DFT results

- MoPt$_2$Si$_3$ in No. 26, point defect Pt$_\text{Si}^{0}$ (next to 4 Mo and 2 Pt), vs. pure elements, 24 atoms/cell: MS1 (remark: doubtful: it includes the strain energy of another functional's geometry) formation enthalpy 2.34 eV
- Sc$_3$RuPt$_2$ in No. 123, point defect Vac$_\text{Pt}^{0}$, vs. pure elements, 24 atoms/cell: PET-OMAD-S (machine-learned potential) formation enthalpy 2.59 eV
- CaLaBi$_6$ in No. 123, point defect Vac$_\text{Bi}^{0}$ (next to 8 Bi and 4 La), vs. pure elements, 32 atoms/cell: r²SCAN+D3(BJ) (remark: doubtful) formation enthalpy 0.57 eV
- HfNi$_9$Si$_2$ in No. 123, point defect Vac$_\text{Hf}^{0}$, vs. pure elements, 48 atoms/cell: r²SCAN+SOC (remark: doubtful: it includes the strain energy of another functional's geometry) formation enthalpy 4.06 eV
- HfTi$_2$AlN in No. 63, point defect Vac$_\text{Ti}^{0}$, vs. pure elements, 30 atoms/cell: r²SCAN formation enthalpy 3.51 eV
- ordered In$_{0.25}$Al$_{0.75}$N in No. 38, point defect Al$_\text{i}^{0}$, vs. pure elements, 32 atoms/cell: r²SCAN formation enthalpy 6.23 eV
- AgSnBi in No. 166, point defect Vac$_\text{Sn}^{0}$, vs. pure elements, 24 atoms/cell: r²SCAN formation enthalpy 1.27 eV
- CaMg$_2$Cu$_2$ in No. 139, point defect Cu$_\text{i}^{0}$, vs. pure elements, 25 atoms/cell: r²SCAN formation enthalpy 1.08 eV
- TiNiSi in No. 189, point defect Vac$_\text{Si}^{0}$ (next to 6 Ni and 3 Ti), vs. pure elements, 27 atoms/cell: GGA-PBEsol formation enthalpy 2.79 eV
- ScZr$_4$N in No. 2, point defect H$_\text{i}^{0}$, vs. pure elements, 36 atoms/cell: PET-OMAD-S (machine-learned potential) formation enthalpy -1.04 eV
- In$_6$P$_2$As$_3$Sb in No. 10, point defect Vac$_\text{As}^{0}$ (site 1 of 2), vs. pure elements, 24 atoms/cell: r²SCAN-L (remark: doubtful: it includes the strain energy of another functional's geometry) formation enthalpy 0.63 eV
- HfZrCTe in P63mc, neutral Hf-on-Zr antisite, 32-atom cell, from the pure elements: GGA-PBEsol formation enthalpy 0.21 eV